Relaxed structures from a DFT study of the C vacancy at the Frank partial of interstitial type in C (Fd-3m)

They can include metastable forms and reference structures, such as a clean host or a free molecule. Learned potentials proposed many of the starting structures, and made any amorphous part.

The defect in the dipole's cell (C623), relaxed in r2SCAN:
623
Lattice="13.1884 -13.3421 0.0001 13.2961 13.3421 0.0001 0 0 10.0687" pbc="T T T"
C 16.674 -8.151 0.005
C 16.7 -6.623 0.03
C 12.283 -6.46 0.007
C 9.329 -6.072 0.001
C 13.759 -5.958 0.023
C 9.311 -4.505 0.027
C 10.79 -3.915 0.046
C 15.323 3.922 0.045
C 16.801 4.514 0.026
C 12.352 5.967 0.02
C 13.83 6.468 0.005
C 9.407 6.634 0.038
C 9.43 8.161 0.004
C 18.181 -6.248 0.053
C 18.206 -4.684 0.069
C 13.769 -4.417 0.05
C 19.68 -4.316 0.071
C 15.264 -3.948 0.067
C 19.734 -2.735 0.09
C 15.286 -2.383 0.098
C 10.781 -2.344 0.08
C 7.78 -1.943 0.083
C 16.787 -1.917 0.127
C 12.288 -1.815 0.089
C 12.301 -0.247 0.116
C 13.806 0.257 0.116
C 13.821 1.823 0.089
C 9.319 1.93 0.131
C 18.329 1.952 0.083
C 10.821 2.396 0.102
C 15.329 2.352 0.079
C 6.37 2.747 0.093
C 10.843 3.962 0.073
C 6.423 4.328 0.074
C 12.34 4.427 0.054
C 7.898 4.697 0.073
C 7.922 6.26 0.056
C 16.78 -0.3 0.192
C 9.327 0.311 0.194
C 7.852 -0.159 0.296
C 18.256 0.17 0.294
C 5.332 -0.902 1.007
C 20.774 0.912 1.007
C 23.571 -1.249 1.139
C 3.877 -0.723 1.072
C 22.237 -0.704 1.092
C 3.867 0.713 1.094
C 22.228 0.732 1.071
C 2.532 1.258 1.143
C 24.912 1.277 1.149
C 14.49 12.071 1.149
C 12.997 -12.578 1.155
C 15.849 -10.584 1.205
C 11.587 -10.529 1.188
C 13.008 -10.008 1.203
C 8.636 -8.699 1.218
C 13.014 -8.493 1.233
C 10.092 -8.068 1.23
C 14.474 -8.011 1.248
C 7.136 -6.305 1.24
C 7.115 -4.75 1.244
C 4.12 -3.137 1.188
C 21.945 -3.105 1.221
C 23.441 -2.747 1.198
C 5.549 -2.39 1.182
C 20.558 2.399 1.182
C 4.156 3.116 1.225
C 21.987 3.145 1.189
C 18.995 4.759 1.244
C 18.976 6.315 1.24
C 11.631 8.021 1.246
C 16.017 8.075 1.228
C 13.091 8.499 1.23
C 17.473 8.707 1.217
C 13.097 10.013 1.2
C 14.519 10.535 1.187
C 13.108 12.583 1.155
C 17.393 -8.724 1.261
C 18.906 -6.846 1.312
C 10.072 -6.537 1.255
C 14.491 -6.488 1.276
C 15.975 -6.055 1.294
C 11.542 -5.963 1.271
C 20.404 -4.927 1.308
C 15.997 -4.504 1.32
C 11.536 -4.416 1.299
C 17.485 -4.087 1.338
C 8.566 -4.036 1.289
C 13.028 -3.893 1.314
C 8.534 -2.417 1.331
C 13.035 -2.338 1.342
C 10.034 -1.829 1.349
C 16.075 1.838 1.348
C 13.075 2.348 1.344
C 17.575 2.426 1.331
C 13.088 3.9 1.313
C 17.545 4.044 1.289
C 8.621 4.103 1.343
C 14.579 4.423 1.297
C 10.112 4.523 1.329
C 5.695 4.941 1.31
C 14.587 5.971 1.26
C 10.136 6.068 1.31
C 11.622 6.503 1.297
C 16.046 6.544 1.25
C 7.188 6.861 1.312
C 8.706 8.736 1.259
C 17.522 -2.494 1.375
C 19.018 -2.088 1.421
C 14.544 -1.841 1.358
C 14.55 -0.268 1.383
C 10.061 -0.229 1.415
C 16.047 0.241 1.413
C 11.557 0.281 1.385
C 11.564 1.857 1.362
C 7.087 2.102 1.424
C 8.585 2.509 1.38
C 18.985 -0.427 1.663
C 7.122 0.439 1.666
C 5.733 -0.066 2.156
C 20.373 0.077 2.155
C 21.468 -1.038 2.341
C 4.637 1.048 2.342
C 13.672 -12.066 2.418
C 3.354 -2.732 2.433
C 3.25 -1.244 2.361
C 1.859 -0.756 2.395
C 24.25 -0.748 2.401
C 1.854 0.754 2.403
C 24.245 0.761 2.395
C 22.855 1.251 2.361
C 22.751 2.738 2.434
C 12.432 12.07 2.416
C 13.712 -10.527 2.456
C 10.866 -10.034 2.453
C 15.155 -10.046 2.469
C 10.837 -8.529 2.483
C 15.192 -8.546 2.501
C 16.673 -8.151 2.522
C 12.286 -7.987 2.497
C 7.869 -6.741 2.499
C 16.699 -6.622 2.548
C 12.283 -6.46 2.524
C 9.329 -6.072 2.518
C 13.759 -5.958 2.54
C 9.311 -4.505 2.544
C 6.379 -4.32 2.49
C 6.321 -2.762 2.477
C 21.238 -2.509 2.475
C 4.864 2.521 2.478
C 19.786 2.771 2.477
C 19.73 4.329 2.49
C 16.8 4.513 2.544
C 21.188 5.063 2.484
C 12.439 5.943 2.451
C 16.784 6.08 2.517
C 13.838 6.464 2.516
C 18.242 6.75 2.499
C 13.819 7.988 2.491
C 9.418 8.169 2.518
C 18.216 8.287 2.484
C 15.267 8.534 2.481
C 10.901 8.556 2.495
C 15.239 10.038 2.451
C 10.941 10.063 2.458
C 12.389 10.53 2.452
C 18.18 -6.248 2.57
C 18.205 -4.683 2.587
C 13.769 -4.417 2.567
C 19.678 -4.314 2.589
C 10.79 -3.915 2.563
C 15.264 -3.948 2.584
C 19.733 -2.734 2.608
C 15.286 -2.383 2.615
C 10.781 -2.344 2.597
C 7.781 -1.943 2.6
C 16.787 -1.916 2.644
C 12.288 -1.814 2.606
C 12.301 -0.246 2.633
C 13.807 0.258 2.633
C 13.821 1.825 2.607
C 9.322 1.936 2.648
C 18.328 1.952 2.6
C 10.824 2.406 2.622
C 15.329 2.353 2.597
C 6.37 2.748 2.61
C 15.322 3.922 2.563
C 10.85 3.983 2.593
C 6.421 4.329 2.591
C 12.345 4.446 2.582
C 7.896 4.702 2.59
C 7.907 6.267 2.568
C 9.4 6.644 2.559
C 16.78 -0.299 2.709
C 9.329 0.314 2.711
C 7.853 -0.156 2.813
C 18.256 0.171 2.811
C 5.332 -0.902 3.524
C 20.775 0.911 3.524
C 3.877 -0.724 3.589
C 22.237 -0.705 3.61
C 3.867 0.713 3.611
C 22.229 0.731 3.589
C 12.996 -12.579 3.673
C 15.848 -10.584 3.722
C 11.587 -10.529 3.706
C 13.008 -10.008 3.72
C 8.636 -8.699 3.735
C 13.014 -8.493 3.75
C 10.092 -8.068 3.747
C 4.119 -3.138 3.705
C 21.943 -3.105 3.74
C 23.44 -2.75 3.717
C 5.549 -2.39 3.699
C 23.571 -1.251 3.658
C 2.532 1.258 3.66
C 24.911 1.276 3.667
C 20.558 2.399 3.699
C 4.156 3.116 3.742
C 21.987 3.145 3.706
C 11.588 8.087 3.731
C 16.014 8.073 3.745
C 13.067 8.463 3.739
C 17.471 8.706 3.734
C 13.088 10.005 3.715
C 14.515 10.528 3.703
C 14.488 12.068 3.666
C 13.107 12.581 3.672
C 17.393 -8.724 3.778
C 14.474 -8.011 3.765
C 18.904 -6.845 3.831
C 10.072 -6.537 3.772
C 14.491 -6.488 3.793
C 7.136 -6.306 3.758
C 15.974 -6.055 3.811
C 11.542 -5.963 3.788
C 20.401 -4.926 3.827
C 7.115 -4.75 3.761
C 21.891 -4.605 3.777
C 15.997 -4.504 3.837
C 11.536 -4.416 3.816
C 8.566 -4.036 3.806
C 13.028 -3.893 3.831
C 8.534 -2.417 3.848
C 17.575 2.426 3.848
C 13.087 3.903 3.836
C 17.545 4.044 3.806
C 14.577 4.422 3.817
C 10.134 4.555 3.845
C 18.994 4.758 3.761
C 5.694 4.941 3.828
C 14.572 5.966 3.787
C 10.003 6.085 3.829
C 18.975 6.314 3.758
C 16.038 6.542 3.772
C 7.186 6.862 3.832
C 17.485 -4.087 3.855
C 17.522 -2.493 3.893
C 13.035 -2.338 3.859
C 19.018 -2.087 3.938
C 10.034 -1.829 3.866
C 14.544 -1.841 3.875
C 14.55 -0.268 3.9
C 10.061 -0.229 3.931
C 16.047 0.241 3.93
C 11.558 0.281 3.901
C 16.075 1.838 3.866
C 11.565 1.856 3.878
C 7.087 2.105 3.94
C 13.075 2.349 3.861
C 8.588 2.512 3.896
C 8.619 4.112 3.86
C 18.985 -0.427 4.181
C 7.123 0.44 4.183
C 5.733 -0.066 4.673
C 20.373 0.076 4.673
C 13.672 -12.066 4.935
C 3.353 -2.733 4.95
C 3.249 -1.245 4.878
C 21.468 -1.038 4.859
C 1.859 -0.757 4.912
C 24.25 -0.75 4.919
C 1.854 0.754 4.92
C 24.245 0.76 4.912
C 4.636 1.048 4.859
C 22.856 1.251 4.878
C 12.432 12.068 4.933
C 13.712 -10.527 4.973
C 10.866 -10.034 4.97
C 15.155 -10.046 4.986
C 10.837 -8.529 5
C 15.192 -8.546 5.018
C 16.673 -8.151 5.04
C 12.286 -7.987 5.014
C 7.869 -6.741 5.016
C 12.283 -6.46 5.041
C 9.329 -6.072 5.035
C 6.379 -4.32 5.007
C 6.321 -2.762 4.994
C 21.239 -2.51 4.993
C 4.863 2.52 4.994
C 22.751 2.738 4.951
C 19.787 2.771 4.995
C 19.73 4.329 5.008
C 21.188 5.063 5.002
C 16.783 6.079 5.035
C 13.823 6.455 5.039
C 18.242 6.75 5.016
C 13.807 7.979 5.008
C 9.417 8.164 5.039
C 18.216 8.287 5
C 10.903 8.532 5
C 15.262 8.53 4.995
C 15.236 10.035 4.967
C 10.944 10.051 4.98
C 12.389 10.526 4.968
C 16.699 -6.622 5.065
C 18.179 -6.248 5.089
C 13.759 -5.958 5.057
C 18.205 -4.683 5.105
C 9.311 -4.505 5.061
C 13.769 -4.417 5.084
C 19.678 -4.315 5.107
C 10.79 -3.915 5.08
C 15.264 -3.948 5.102
C 19.733 -2.734 5.126
C 15.286 -2.383 5.133
C 10.781 -2.344 5.114
C 7.78 -1.943 5.117
C 12.288 -1.815 5.122
C 12.301 -0.247 5.15
C 13.807 0.257 5.149
C 13.821 1.822 5.124
C 18.328 1.952 5.117
C 10.822 2.4 5.134
C 15.329 2.352 5.115
C 6.369 2.747 5.127
C 15.323 3.921 5.082
C 10.848 3.969 5.107
C 6.42 4.328 5.109
C 12.35 4.418 5.097
C 16.8 4.513 5.062
C 7.893 4.7 5.109
C 7.899 6.266 5.099
C 9.385 6.638 5.068
C 16.787 -1.916 5.162
C 16.78 -0.3 5.226
C 9.328 0.312 5.227
C 9.321 1.932 5.164
C 12.427 5.893 5.164
C 7.852 -0.158 5.33
C 18.256 0.17 5.328
C 5.332 -0.902 6.041
C 20.775 0.911 6.041
C 3.877 -0.724 6.105
C 22.238 -0.706 6.127
C 3.867 0.713 6.128
C 22.229 0.731 6.106
C 12.996 -12.579 6.189
C 15.848 -10.584 6.239
C 11.587 -10.53 6.223
C 13.008 -10.008 6.237
C 4.119 -3.138 6.222
C 23.442 -2.754 6.235
C 5.549 -2.39 6.215
C 23.572 -1.253 6.175
C 2.532 1.258 6.176
C 24.911 1.276 6.184
C 20.559 2.399 6.216
C 21.987 3.145 6.224
C 13.095 10.008 6.232
C 14.517 10.532 6.22
C 14.489 12.069 6.183
C 13.108 12.581 6.188
C 8.636 -8.699 6.252
C 17.392 -8.724 6.296
C 13.014 -8.493 6.267
C 10.092 -8.068 6.265
C 14.474 -8.011 6.282
C 10.072 -6.537 6.289
C 14.491 -6.488 6.31
C 7.136 -6.306 6.275
C 15.975 -6.055 6.329
C 11.542 -5.963 6.305
C 20.403 -4.927 6.346
C 7.115 -4.75 6.278
C 11.536 -4.416 6.333
C 8.566 -4.036 6.323
C 13.028 -3.893 6.348
C 21.946 -3.107 6.258
C 4.156 3.116 6.259
C 17.545 4.044 6.324
C 14.578 4.418 6.337
C 18.995 4.758 6.278
C 5.694 4.94 6.346
C 14.58 5.965 6.312
C 10.128 6.062 6.324
C 18.975 6.314 6.275
C 11.616 6.488 6.291
C 16.042 6.542 6.291
C 11.63 8.008 6.266
C 16.013 8.073 6.262
C 13.087 8.492 6.258
C 8.706 8.734 6.294
C 17.471 8.706 6.25
C 18.904 -6.846 6.351
C 15.997 -4.504 6.355
C 17.485 -4.087 6.373
C 17.522 -2.494 6.41
C 8.534 -2.417 6.365
C 13.035 -2.338 6.376
C 10.033 -1.829 6.383
C 14.544 -1.841 6.393
C 14.55 -0.269 6.418
C 10.06 -0.231 6.448
C 16.047 0.241 6.447
C 11.557 0.278 6.418
C 16.076 1.838 6.383
C 11.564 1.851 6.395
C 13.077 2.338 6.383
C 17.575 2.425 6.366
C 8.583 2.506 6.412
C 13.089 3.882 6.362
C 8.618 4.099 6.375
C 10.109 4.516 6.356
C 7.184 6.86 6.352
C 19.019 -2.088 6.456
C 7.086 2.1 6.457
C 18.985 -0.428 6.698
C 7.121 0.438 6.7
C 5.733 -0.067 7.19
C 20.373 0.076 7.19
C 3.25 -1.244 7.395
C 21.469 -1.039 7.376
C 1.86 -0.756 7.429
C 24.251 -0.75 7.436
C 1.854 0.754 7.437
C 24.245 0.76 7.429
C 4.636 1.048 7.376
C 22.856 1.251 7.395
C 13.672 -12.066 7.452
C 13.712 -10.527 7.49
C 10.866 -10.034 7.487
C 15.155 -10.046 7.503
C 10.837 -8.529 7.517
C 15.192 -8.546 7.536
C 12.286 -7.987 7.531
C 7.869 -6.741 7.533
C 6.379 -4.32 7.524
C 6.321 -2.762 7.511
C 3.354 -2.732 7.467
C 21.24 -2.511 7.51
C 4.863 2.52 7.511
C 22.751 2.738 7.468
C 19.787 2.77 7.512
C 19.73 4.329 7.525
C 21.189 5.063 7.519
C 18.243 6.75 7.533
C 13.819 7.991 7.527
C 18.216 8.287 7.517
C 10.913 8.548 7.526
C 15.268 8.535 7.514
C 10.949 10.049 7.498
C 15.239 10.039 7.485
C 12.392 10.53 7.486
C 12.433 12.069 7.45
C 16.673 -8.151 7.557
C 16.699 -6.622 7.583
C 12.283 -6.46 7.559
C 18.18 -6.248 7.606
C 9.329 -6.072 7.552
C 13.759 -5.958 7.574
C 18.206 -4.684 7.622
C 9.311 -4.506 7.578
C 13.769 -4.417 7.602
C 19.68 -4.316 7.624
C 10.79 -3.915 7.598
C 15.264 -3.948 7.619
C 19.735 -2.735 7.643
C 15.286 -2.383 7.65
C 10.781 -2.344 7.631
C 7.78 -1.943 7.634
C 12.288 -1.815 7.64
C 13.822 1.819 7.644
C 18.329 1.951 7.634
C 15.329 2.351 7.633
C 6.369 2.746 7.644
C 15.323 3.92 7.6
C 10.842 3.958 7.623
C 6.422 4.327 7.626
C 12.34 4.421 7.606
C 16.801 4.513 7.579
C 7.897 4.696 7.624
C 12.349 5.961 7.581
C 16.785 6.08 7.553
C 7.92 6.259 7.606
C 13.827 6.465 7.558
C 9.404 6.631 7.582
C 9.429 8.158 7.554
C 16.787 -1.917 7.679
C 16.78 -0.3 7.743
C 12.301 -0.248 7.667
C 9.327 0.31 7.745
C 13.807 0.255 7.669
C 9.319 1.928 7.681
C 10.82 2.393 7.652
C 7.851 -0.16 7.847
C 18.256 0.17 7.845
C 5.332 -0.902 8.558
C 3.877 -0.723 8.623
C 22.238 -0.706 8.644
C 3.867 0.713 8.645
C 22.229 0.731 8.623
C 20.775 0.911 8.558
C 12.997 -12.578 8.707
C 11.587 -10.529 8.74
C 4.12 -3.137 8.739
C 5.549 -2.39 8.733
C 23.573 -1.253 8.692
C 2.532 1.259 8.694
C 24.912 1.276 8.7
C 20.559 2.399 8.733
C 21.987 3.145 8.741
C 14.519 10.535 8.738
C 14.49 12.071 8.7
C 13.108 12.582 8.706
C 15.849 -10.584 8.756
C 13.008 -10.008 8.755
C 8.636 -8.699 8.769
C 17.394 -8.724 8.813
C 13.014 -8.493 8.784
C 10.092 -8.068 8.782
C 14.474 -8.011 8.8
C 10.072 -6.537 8.807
C 14.491 -6.488 8.828
C 7.136 -6.305 8.792
C 15.974 -6.055 8.846
C 11.542 -5.963 8.823
C 7.115 -4.75 8.795
C 8.566 -4.036 8.841
C 21.948 -3.108 8.774
C 23.445 -2.753 8.752
C 4.156 3.116 8.776
C 17.546 4.044 8.841
C 18.995 4.758 8.795
C 14.57 5.97 8.821
C 10.13 6.064 8.849
C 18.977 6.315 8.791
C 11.615 6.496 8.829
C 16.04 6.545 8.805
C 11.631 8.017 8.794
C 16.016 8.075 8.78
C 13.091 8.498 8.78
C 8.711 8.732 8.811
C 17.472 8.707 8.768
C 13.097 10.013 8.751
C 18.91 -6.847 8.865
C 20.408 -4.929 8.861
C 15.997 -4.504 8.872
C 11.536 -4.416 8.85
C 17.485 -4.087 8.889
C 13.028 -3.894 8.866
C 17.522 -2.494 8.927
C 8.534 -2.417 8.883
C 13.035 -2.338 8.894
C 10.033 -1.829 8.9
C 14.544 -1.842 8.91
C 14.55 -0.27 8.935
C 11.557 0.278 8.936
C 16.076 1.837 8.9
C 11.563 1.851 8.913
C 13.073 2.345 8.896
C 17.576 2.425 8.883
C 8.583 2.505 8.93
C 13.081 3.9 8.869
C 8.619 4.099 8.893
C 14.575 4.423 8.851
C 10.109 4.515 8.876
C 5.696 4.94 8.863
C 7.195 6.858 8.866
C 19.019 -2.088 8.972
C 10.06 -0.231 8.966
C 16.048 0.24 8.965
C 7.086 2.099 8.975
C 18.985 -0.427 9.215
C 7.121 0.438 9.217
C 5.733 -0.067 9.708
C 20.373 0.076 9.707
C 3.25 -1.244 9.913
C 21.468 -1.039 9.892
C 1.86 -0.755 9.946
C 24.245 0.761 9.946
C 4.637 1.048 9.894
C 22.856 1.251 9.912
C 13.672 -12.066 9.969
C 13.712 -10.527 10.008
C 10.866 -10.034 10.005
C 15.155 -10.046 10.021
C 10.837 -8.529 10.034
C 12.286 -7.987 10.049
C 6.38 -4.32 10.041
C 6.321 -2.762 10.029
C 3.355 -2.731 9.985
C 21.24 -2.511 10.026
C 24.251 -0.748 9.952
C 1.854 0.755 9.954
C 4.864 2.521 10.029
C 22.751 2.738 9.985
C 19.787 2.771 10.029
C 19.73 4.329 10.042
C 21.189 5.063 10.036
C 18.244 6.75 10.049
C 13.821 7.994 10.045
C 18.217 8.288 10.035
C 15.27 8.536 10.032
C 10.913 8.552 10.05
C 15.241 10.04 10.003
C 10.949 10.053 10.017
C 12.393 10.532 10.004
C 12.433 12.071 9.968
C 15.192 -8.546 10.053
C 7.869 -6.741 10.05
C 16.787 6.081 10.067
